According to r2SCAN on HSE06 geometries, a H–Y defect pair (H_{i}–Y_{La}) in hexagonal La2O3 (space group No. 164) (charge state 0, total spin 1/2, point group approx. Cs) (remark: this charge is never the stable one) has a net spin magnetization summed over all H sites of 0.61 electrons, a net spin magnetization summed over all La sites of 0.00 electrons, a net spin magnetization summed over all O sites of 0.38 electrons and a net spin magnetization summed over all Y sites of 0.00 electrons. At the PBEsol on HSE06 geometries level, a H–Nb defect pair (H_{i}–Nb_{Hf}) in monoclinic HfO2 (spin-1/2 center with charge +1 and roughly C1 symmetry) shows a net spin magnetization summed over all H sites of 0.02 electrons, a net spin magnetization summed over all Hf sites of 0.07 electrons, a net spin magnetization summed over all Nb sites of 0.69 electrons and a net spin magnetization summed over all O sites of 0.23 electrons. According to r2SCAN on HSE06 geometries, Y on Hf's site next to interstitial H in HfZrO4 (space group Pc) (polar orthorhombic phase, Hf and Zr in alternate (001) planes, charge -1, spin 1/2, about C1 symmetry) (remark: this charge is never the stable one) has a net spin magnetization summed over all H sites of 0.23 electrons, a net spin magnetization summed over all Hf sites of 0.06 electrons, a net spin magnetization summed over all O sites of 0.27 electrons, a net spin magnetization summed over all Y sites of 0.02 electrons and a net spin magnetization summed over all Zr sites of 0.42 electrons. According to PBEsol on HSE06 geometries, a H–La defect pair (H_{i}–La_{Hf}) in hafnon (HfSiO4) (spin-1/2 center with charge +1 and roughly C1 symmetry) (remark: the defect's images may have set the spin's place) has a net spin magnetization summed over all H sites of 0.00 electrons, a net spin magnetization summed over all Hf sites of -0.01 electrons, a net spin magnetization summed over all La sites of 0.01 electrons, a net spin magnetization summed over all O sites of 1.01 electrons and a net spin magnetization summed over all Si sites of -0.01 electrons.